DFT results

[r2SCAN+rVV10] (3-aminopropyl)triethoxysilane adsorbed on β-Si3N4(0001) with 6.0 NH2 and 6.0 NH per nm², coverage 0.67 per nm², intact: deformation energy of the surface = 0.21 eV, deformation energy of the adsorbate = 0.06 eV, interaction energy of the deformed adsorbate and surface = -1.26 eV, nonlocal dispersion term of the adsorption energy = -0.59 eV
[r2SCAN+rVV10] hydroxylated monoclinic HfO₂(1̄11) (2.3 terminal OH and 2.3 bridging OH per nm²) with adsorbed BCl₃, coverage 0.76 per nm², intact (remark: a bond of the surface opens): deformation energy of the surface = 1.67 eV, deformation energy of the adsorbate = 2.43 eV, interaction energy of the deformed adsorbate and surface = -6.48 eV, nonlocal dispersion term of the adsorption energy = -0.44 eV, zero-point energy change on adsorption = 0.03 eV, highest harmonic wavenumber of the adsorbate = 1136 cm-1
[r2SCAN+rVV10] Zr(NMe2)4 adsorbed on bare InP(110), coverage 0.68 per nm², intact: deformation energy of the surface = 0.39 eV, deformation energy of the adsorbate = 1.14 eV, interaction energy of the deformed adsorbate and surface = -3.77 eV, nonlocal dispersion term of the adsorption energy = -0.82 eV
[r2SCAN+rVV10] SiMe3(OEt) adsorbed on bare TiN(100), coverage 0.86 per nm², intact: deformation energy of the surface = 0.07 eV, deformation energy of the adsorbate = 0.15 eV, interaction energy of the deformed adsorbate and surface = -1.28 eV, nonlocal dispersion term of the adsorption energy = -0.60 eV